First-principles data

Task: estimate the r2SCAN result for AlB2N2Sb in Imm2, #44.
Answer: volume 15.8 Å3/atom

Task: estimate the SCAN result for MnTiCl6 in R-3, #148 (remark: doubtful: it includes the strain energy of another functional's geometry).
Answer: formation energy -1.70 eV atom⁻¹

Task: estimate the PBEsol result for La2Pt8P in Amm2, #38 (uniaxial strain ∥ [100]: +1.6%).
Answer: volume 18.3 Å3/atom

Q: What does LDA give for NaMgSb in P4/nmm, #129?
A: The computed band-gap energy is 0.99 eV.